Computed values

Crystal & Space group & System & Theory & Remark & Result \\
\hline
clean Ta(110) & - & ordered monolayer of the phosphonic acid C18H39O3P (R-PO(OH)2 → RPO3* + H2, R = octadecyl), grafting density 4.35 molecules/nm², 1 per simulation cell & optB88-vdW on rev-vdW-DF2 geometries & not checked against measurements & SAM formation energy per molecule vs the unfunctionalized surface and gas-phase precursor (negative if exothermic) -6.00 eV \\
single Sb adatom at an A step (with a square microfacet) of Ir(111) & - & - & PBEsol & - & energy change on moving from the terrace to the foot of the step -1.098 eV \\
the reaction CH3CH2CH2* → CH3CHCH2* + H* on Al/Ru-terminated RuAl(110) & - & - & rev-vdW-DF2 & this method missed its lab check & intrinsic activation energy of the surface step, from the adsorbed reactant 0.08 eV \\
InGaZnO4 & P2/m & Mg on Zn's site next to W on In's site, Ga and Zn ordered in rows, charge +2, spin 1/2, on the In site with 6 O at a mean 2.19 Å, about C1 symmetry, nucleus: Mg with 5 O at 1.95 to 2.18 Å, part of the defect, 3.6 Å from the atom with the most spin & DD-PBE0 on HSE06 geometries & sensitive to the k-mesh & ²⁵Mg nuclear quadrupole coupling constant 5.84 MHz; spin density integrated over the atom's Voronoi cell 0.000 electrons \\
rutile titanium(IV) oxide & - & point defect Os_{Ti}, charge -1, spin 1/2, about C2h symmetry, nucleus: Ti with 6 O at 1.93 to 2.03 Å, 3.58 Å from the atom with the most spin, mean of 4 alike & DD-PBE0 on HSE06 geometries & hardly checked against measurements for such a metal & ⁴⁷Ti isotropic hyperfine coupling constant 0.35 MHz; A_dip(⁴⁷Ti) (A∥ = A_iso + 2A_dip) 0.30 MHz \\
β-Ga2O3 (010) surface without adsorbates & - & C atom (in C4H10Ga; bonded to 3 H and C; 3.0 Å above the adsorbate-free surface's top heavy atom) of reacted GaEt3 (split into C4H10Ga (on O) and C2H5 (on Ga)), areal coverage of 0.73 per square nanometer & r2SCAN ΔSCF on r2SCAN+rVV10 geometries & its lab check passed, but had no case like this; the surface is metastable, as it has a lower form; other products may be lower & C 1s core ionization energy (relative to the vacuum level of the surface with no adsorbate, calibrated using one experimental peak) 290.74 eV \\
boron monoarsenide & F-43m, #216 & Li interstitial at the (111) CTB, rotation-related twin domains, q = +1, E − E_bulk, with E_bulk at its most stable bulk site on the polar boundary's lower-energy side & PBEsol on rescaled r2SCAN geometries (VASP) & not checked against measurements; uncertain by about 0.005 eV from the potential step across the fault & relative energy of the site coordinated by 4 B, 2.4 Å from the fault centre towards the cation-terminated face 0.018 eV; defect site energy at a distance of 3.1 Å from the central plane of the fault in the anion-face direction (coordination: 4 B) -0.001 eV \\
amorphous In-Ga-Zn oxide (In:Ga:Zn = 4:1:1) & - & O atom (bonded to 2 In and 1 Ga; to 3 In and 1 Ga without the defect; 3.48 Å from the defect) at an O vacancy (charge 0; the missing O was bonded to 4 In; nearest metals In at 2.0 Å, In at 2.1 Å, In at 2.5 Å, In at 2.7 Å and Ga at 3.4 Å) & HSE06 on r2SCAN geometries & such values missed their lab check; a learned potential made the glass; the sign means little, as η is near 1 & ¹⁷O quadrupole coupling constant (C_Q) 3.69 MHz \\
(3OH + H2O)/GaN(0001) with one adsorbate on each top-layer Ga & - & surface O atom (bonded to 2 H and Ga; donating 2 H bonds to O; level with the adsorbate-free surface's top heavy atom; one of 2 alike) beside reacted MoF6 (turned into F6MoO (with O from the slab, on Ga)), areal coverage of 0.95 per square nanometer & r2SCAN on r2SCAN+rVV10 geometries & the slab has an unscreened polarization field; the surface is metastable, as it has a lower form; other products may be lower & initial-state Bader charge of O (no core hole) -1.34 e; Bader charge on O in the core-hole state, including the charge of the hole -0.84 e \\
the gas-phase ligand exchange Ti(CH3)Br3 + Al(CH3)3 → Ti(CH3)2Br2 + Al(CH3)2Br & - & - & ωB97X-D3(BJ) & - & entropy of reaction at 298 K and 1 bar 17.3 J/(mol K); ΔZPE of reaction -1.4 kJ/mol \\
tetragonal strontium titanium trioxide & I4/mcm, #140 & point defect Ag_{Ti}, q = -3 & r²SCAN & - & mean Bader charge per atom for 6 O atoms lying 2.2 Å from the defect center -1.23 e; Bader charge of one Sr atom 3.3 Å from the defect center 1.61 e; mean Bader charge per atom for 7 Sr atoms lying 3.4 Å from the defect center 1.61 e; mean Bader charge per atom for 6 Ti atoms lying 3.9 Å from the defect center 2.24 e \\
indium zinc oxide (amorphous, 1 In per 3 Zn) & - & O atom (bonded to 1 In and 3 Zn; 3.51 Å from the defect) at interstitial H (charge +1; as a hydroxyl; nearest metals Zn at 2.4 Å, Zn at 2.4 Å, Zn at 2.6 Å, Zn at 2.6 Å and In at 2.6 Å) & r²SCAN & not checked against measurements; a learned potential made the glass; without the cell's charged background, about 0.2 eV higher per unit of positive charge; with the core hole its sign may differ & ΔE_B(O 1s, initial state) with respect to the pristine-film O average 0.65 eV; change in the atom's initial-state O 1s binding energy on introducing the defect 0.32 eV \\